First-principles data

Formula	Space group	Case	Functional	Remark	Result
Ru(dmpd)2 adsorbed on Ru(0001)	-	dmpd: 2,4-dimethylpentadienyl	detailed balance with unit sticking on optB88-vdW//rev-vdW-DF2	the same calculation in rev-vdW-DF2 missed its lab check on binding energies	common logarithm of the desorption rate coefficient k_des in s⁻¹ at 200 °C 5.8; common logarithm of the desorption rate coefficient k_des in s⁻¹ at 300 °C 7.9; common logarithm of the desorption rate coefficient k_des in s⁻¹ at 400 °C 9.3
fluorine-terminated m-HfO₂(1̄11) with a F surface density of 18.3 nm⁻²	-	reaction Hf(acnac)* + F* + Hacnac(g) → Hf(acnac)2* + HF(g) (acnac = 4-iminopent-2-en-2-olate) at a top Hf atom (originally bonded to already come out onto the surface, 6.3 Å from its site, and has 6 F), 1.31 nm² cell of a rebuilt version of the surface	RPBE//r²SCAN+rVV10	not checked against measurements; the surface has many rebuilt forms, and lower ones may exist; the surface is metastable, as it has a lower form	ligand-uptake reaction energy 0.02 eV
β-ZrF₄ (100) surface	-	reaction Zr* + 4 F* + 2 NH3(g) → Zr vacancy + ZrF4(NH3)2(g) at a top Zr atom (originally bonded to 6 F), 1.54 nm² surface cell	HSE06-D3(BJ)//r²SCAN+rVV10	not checked against measurements	overall reaction energy per removed atom 1.31 eV
reaction NH₃* + F* → NH₂* + HF* on Ir(111) precovered with 7.8 F per nm²	-	surface cell area 1.03 nm²	harmonic transition-state theory on rev-vdW-DF2	this method missed its lab check on clean surfaces' barriers; a lower path, on which other bonds change too, may exist; may be too fast, as any rise to the separated fragments isn't counted	common logarithm of the rate constant of the forward reaction in s⁻¹ per site, at 200 °C and unit coverages -4.4; common logarithm of the rate constant of the forward reaction in s⁻¹ per site, at 300 °C and unit coverages -1.2; common logarithm of the rate constant of the forward reaction in s⁻¹ per site, at 400 °C and unit coverages 1.0
intermediate in the aqueous cleavage of the Si-H bond of Si(OSiH3)3-H (a cluster model of silicon's native oxide) by NH3	-	3 further explicit waters, etchant at 1 mol/L, associative path; at this point: adduct	B3LYP-D4/C-PCM	-	internuclear distance of the scissile Si–H bond to the leaving group 1.494 angstrom; new-bond length d(Si–N) 1.999 angstrom; new bond–leaving group bond angle 87 degrees
low-density amorphous structure of InGaZnO₄ at 4.75 grams per cubic centimetre	-	O atom (bonded to 1 In, 1 Ga and 1 Zn; to 2 Ga and 1 Zn without the defect; 2.97 Å from the defect) at interstitial H (charge -1; as a hydroxyl; nearest metals Ga at 2.4 Å, Zn at 2.6 Å, In at 2.6 Å, Ga at 3.0 Å and Ga at 3.1 Å)	HSE06 on r²SCAN geometries	such values missed their lab check; a learned potential made the glass; metals trap two of the electrons, and in HSE06 such forms are almost never as stable as charge +1; includes a lasting rearrangement of the glass	NQCC C_Q for ¹⁷O 4.54 MHz
Cl_O in amorphous In-Ga-Zn-O (In:Ga:Zn = 1:1:2)	-	-	r2SCAN	a learned potential made the glass; not checked against measurements; the sites that gave a value needn't be typical	σ(ΔE_rxn) over sites for filling V_O from ½Cl₂ (q = 0 → +1, EF = EC) 0.24 eV
wurtzite BeO	P63mc	vacancy of Be, charge -2, atom: Be with 4 O at 1.55 to 1.69 Å, 2.6 Å from the defect	HSE06 ΔSCF on r²SCAN geometries	such values missed their lab check, which had only other elements	Be 1s XPS chemical shift relative to the defect-free host -1.60 eV
zinc-blende GeSi	-	chromium in an interstitial position, under the most favourable growth conditions for the dopant, Δμ_Cr = -0.79 eV relative to the elemental phase	r²SCAN with HSE06 band edges	a lower state may be missing; the defect may not keep this charge in a larger cell; not checked against measurements	E_f(q = +2, EF = E_VBM) 2.51 eV; E_f(q = -2, EF = E_VBM) 6.15 eV
Ti₃AlC(001)/a-HfO₂/Ti₃AlC(001) stack	-	Ti atom (bonded to 1 C at 2.06 Å, 1 O at 2.42 Å, 2 Al at 2.65 to 2.85 Å and 1 Hf at 2.84 Å; in the electrode's outer plane) in a stack	LAK ΔSCF on r²SCAN geometries	atoms' shifts narrowly missed their lab check; one small model of the interface; the stack's own moments are left out	Ti 2p3/2 core-electron binding energy (CEBE) from the Fermi level, with one-line calibration to experiment 453.90 eV; Ti 2p BE shift vs. the electrode-interior average -0.27 eV
reaction Si3H8* + Cl* → SiH3SiH2SiH2* + HCl* on Si-terminated ZrSi2(021) (axes c < a < b)	-	-	harmonic transition-state theory on rev-vdW-DF2	this method missed its lab check on barriers; a pose with a barely broken bond is lower; a lower minimum lies just before the saddle; probably too high; only an estimate, as no saddle converged; further bonds break past the saddle	common logarithm of the rate constant of the forward reaction in s⁻¹ per site, at 200 °C and unit coverages 5.8; common logarithm of the rate constant of the forward reaction in s⁻¹ per site, at 300 °C and unit coverages 7.3; common logarithm of the rate constant of the forward reaction in s⁻¹ per site, at 400 °C and unit coverages 8.3
the gas-phase ion-pair formation e⁻ + Ru(O2CH)3 → Ru(O2CH)2⁺ + O2CH⁻ + e⁻	-	-	r²SCAN-D4//ωB97X-D3(BJ)	not checked against measurements	thermochemical onset at 0 K 8.50 eV
zinc-blende GaP	-	nitrogen atom occupying a phosphorus lattice site complexed with a phosphorus-site vacancy, lowest-energy configuration for each charge state	HSE06	not checked against measurements	algebraically smallest eigenvalue of Pij, the elastic dipole tensor, in the +1 charge state with EF at the valence-band edge (positive if the crystal expands) -22.1 eV; median eigenvalue of Pij for q = +1 and EF = Ev (positive = lattice expansion) -14.5 eV; P_max(q = +1, EF = E_VBM), largest eigenvalue of the elastic dipole tensor (positive = expansion) -8.9 eV
alpha-GaN	-	manganese atom occupying a gallium lattice site, charge -1, spin 5/2, about C3v symmetry, nucleus: Ga with 4 N at 1.91 to 1.96 Å, 3.18 Å from the atom with the most spin, mean of 3 alike	PBEsol on HSE06 geometries	-	⁶⁹Ga quadrupole coupling constant -9.85 MHz; Voronoi atomic spin population ρ 0.010 electrons
GeO₂ crystallized in the anatase phase	-	stress-free, space group I41/amd, the ideal anatase cell's axes a ≤ b, single domain at 0 K and fixed strain	LDA	the same calculation in r2SCAN+rVV10 missed its lab check	b-axis large-signal dielectric constant κ for a ±1 MV/cm field swing 12.3; field-induced polarization along b at 1 MV/cm 1.00 μC cm⁻²; energy storage density at 1 MV/cm along b 0.50 J/cm³
wurtzite AlN	P63mc	C on N's site next to interstitial H, in its lowest form at each charge	r2SCAN	not checked against measurements	Ω_rel for q = +1 with EF at the valence-band maximum 5.6 Å3; relaxation volume of the defect with charge +1, electron chemical potential at the CBM 12.3 Å3; formation energy shift per percent of tensile biaxial (001) strain, q = +1, at EF = EV -59 meV/%; dE_f/dε for uniaxial stress ∥ [100] (ε > 0 in tension, q = +1, EF = E_VBM, min. over orientations) -55 meV/%; strain coefficient of the formation energy (tension positive) for uniaxial loading along [100] with free lateral relaxation, most positive over orientations, charge +1, Fermi level at EV -4 meV/%
GeSi₃	P4̄m2	gold atom occupying a germanium lattice site, chemically ordered alloy	r2SCAN	this charge state isn't settled	shortest Au–Si bond length, q = +1 2.42 angstrom; distance of the Au atom from the lattice site, charge +1 0.04 angstrom
silicon-doped HfO₂ in the polar Pca2_1 phase, Si on 6.25% of cation sites	-	(001) layer strained biaxially by 0%, random alloy modelled by a single Hf₃₀Si₂O₆₄ SQS, no domain walls, long axis as 1 and polarization direction as 3, fluorite taken as the nonpolar reference	r²SCAN+rVV10	not checked against measurements	d33,eff of a clamped film along the film normal -4.91 pm/V
amorphous In-Ga-Zn-O (In:Ga:Zn = 2:3:1)	-	Ga atom (neighbours O at 1.79, 1.80, 1.87 and 1.91 Å; nearest metal Zn at 2.93 Å; 2.42 Å from the defect) at interstitial H (charge +1; as a hydroxyl; nearest metals Ga at 2.4 Å, Ga at 2.5 Å, Ga at 2.8 Å, Ga at 2.8 Å and In at 3.2 Å)	r2SCAN	such values missed their lab check; a learned potential made the glass	nuclear quadrupole coupling constant C_Q of ⁷¹Ga 25.5 MHz; asymmetry ηQ of the quadrupole coupling tensor 0.36
Nb	Im3̄m	freestanding 0.67-nm-thick (111)-oriented thin film, 7 ML thick	PBEsol on rescaled r²SCAN geometries	not checked against measurements	excess energy with respect to bulk at 0 K 0.881 eV atom⁻¹; excess energy per unit nominal surface area at 0 K 2.64 J m-2
gas-phase ligand exchange between HfF₄ and SiH₂Cl₂ to form HfHF₃ and SiHCl₂F	-	-	ωB97M-V//ωB97X-D3(BJ)	not checked against measurements	enthalpy of reaction at 298 K 67.0 kJ mol⁻¹; Gibbs free energy of the products relative to the reactants at 100 °C and 1 bar 61.3 kJ mol⁻¹; Gibbs free energy of the products relative to the reactants at 200 °C and 1 bar 59.7 kJ mol⁻¹; Gibbs free energy of the products relative to the reactants at 300 °C and 1 bar 58.1 kJ mol⁻¹; Gibbs free energy of the products relative to the reactants at 400 °C and 1 bar 56.5 kJ mol⁻¹
amorphous In-Ga-Zn oxide (In:Ga:Zn = 5:1:6)	-	O atom (of a hydroxyl; neighbours Zn at 2.03 Å (which has 4 O), In at 2.29 Å (5 O); H at 0.988 Å; 0.99 Å from the defect) at interstitial H (charge -1; as a hydroxyl; nearest metals In at 2.6 Å, Zn at 2.6 Å, In at 2.7 Å, Zn at 2.7 Å and In at 2.8 Å)	HSE06 on r²SCAN geometries	such values missed their lab check; a learned potential made the glass; the structure isn't a minimum in HSE06; it may ionize in a larger cell; metals trap two of the electrons, and in HSE06 such forms are almost never as stable as charge +1	NQCC C_Q for ¹⁷O -5.45 MHz; asymmetry ηQ of the quadrupole coupling tensor 0.55
Te(SiMe3)2 adsorbed on bare Cu(111)	-	molecularly adsorbed at 0.67 per nm²	rev-vdW-DF2	-	min. d(Te–Cu), adsorbate Te to surface Cu 2.71 angstrom
HBr-adsorbed β-Ga₂O₃(010) (rearranged, initially clean, 5.1 molecules/nm²)	-	1.37 nm² surface cell	HSE06//r²SCAN+rVV10	a rebuilt layer, which a real surface needn't reach	ΔE_vac vs. the unmodified surface (referenced to the potential deep in the slab) -0.47 eV
wet-etch step in which aqueous F⁻ breaks the Si-Ge bond of the SiGe cluster model SiH₂(GeH₃)-GeH₃	-	3 additional explicit water molecules, 1 M etchant, associative pathway, not the lowest path found	ωB97M-V/SMD//B3LYP-D4	this method missed its lab check; rough, as a constrained structure stands in for a saddle; ωB97M-V's barriers for Ge and SiGe are far above those from measured etch rates	maximum Gibbs energy rise from the reactants or any minimum to a later transition state at 25 °C 83.5 kJ mol⁻¹
bare W(110) vs. a-InGaZnO₄ (6.9 OH/nm²)	-	initial uptake of tetrakis(dimethylamido)hafnium after the inhibitor (dimethylamino)trimethylsilane (100 Pa; a full layer wherever it stays), P_prec = 10 Pa	transition-state theory on optB88-vdW//r²SCAN+rVV10 (no better than guessing on published processes)	r2SCAN+rVV10 missed its lab check on sticking probabilities; first steps on ideal surfaces, not a film's selectivity; one patch of a glass that a learned potential made; the slab has a lower form; this approach missed its lab check on selectivity; uptake on InGaZnO4 is rough; uptake on W(110) may be too high	orders of magnitude by which uptake on W(110) is faster than on InGaZnO₄ at 150 °C 20.0; orders of magnitude by which uptake on W(110) is faster than on InGaZnO₄ at 250 °C 15.9; orders of magnitude by which uptake on W(110) is faster than on InGaZnO₄ at 350 °C 13.2
Au	Fm-3m	V migration by the vacancy mechanism, path: the lowest for long-range travel, on Au's site, paired with a vacancy of Au	r2SCAN	a doubtful electronic state; the same calculation in PBEsol missed its lab check	lowest eigenvalue of the saddle-point elastic dipole tensor relative to the orientation-averaged ground state (positive for lattice expansion) 1.6 eV; intermediate principal value of the saddle-point elastic dipole tensor relative to the orientation-averaged ground state (positive = expansive) 2.0 eV; ΔP_max, largest principal elastic dipole of the transition state after subtracting the orientation-averaged ground-state dipole (positive for dilatation of the crystal) 7.5 eV
gas-phase ion-pair dissociation e⁻ + SbF₂ → SbF⁺ + F⁻ + e⁻	-	-	PBE0-D3(BJ)//ωB97X-D3(BJ)	not checked against measurements	thermochemical onset at 0 K 9.85 eV
clean (0001)-oriented β-Si₃N₄ surface	-	etch step *Si + *NH2 + HF(g) → *Si-F + NH3(g) (HF turning NH2 into NH3; once the site has reacted with 2 HF), 1.50 nm² surface cell	r²SCAN+rVV10	the surface is metastable, as it has a lower form	zero-point vibrational energy (ZPVE) correction to the pre-reaction adsorption energy 0.07 eV
acetylacetone (enol) adsorbed on bare rutile TiO2(110)	-	coverage 0.87 per nm², intact	ωB97M-V//r²SCAN+rVV10	depends on the slab's thickness; at best metastable, as a reacted form is lower in r2SCAN+rVV10	binding energy to the surface (negative if bound) -1.80 eV
clean (110) surface of RuAl	-	surface Ru atom (bonded to 6 Al and 4 Ru, and to Mo of the adsorbate; 0.2 Å below the adsorbate-free surface's top heavy atom) beside reacted MoF6 (split into F5Mo (on Al and Ru) and F (on Al and Ru)), adsorbate coverage of 1.00 per nm²	r²SCAN+rVV10	other products may be lower	minimum bond distance r_min(Ru–Al) 2.54 angstrom; distance from Ru to its farthest bonded Al neighbor 2.73 angstrom; shortest Ru–Ru bond length 2.71 angstrom; largest bond length d(Ru–Ru) 2.99 angstrom; d(Ru–Mo_ads) 2.23 angstrom
single Rh atom on suspended single-layer GaS with one V_S in the top face	-	-	r²SCAN+rVV10	this method missed its lab check	adsorption energy at the most stable site, relative to the isolated atom (positive = bound) 6.50 eV; transition-state energy for penetration relative to the free atom -2.37 eV; lowest-energy-site energy with respect to bulk rhodium -0.71 eV; ΔETS for passing through the sheet (ref. bulk Rh) 3.41 eV; energy change from an adatom on the pristine sheet to the most stable site -4.13 eV; ETS for penetration vs. adatom on the pristine sheet 0.00 eV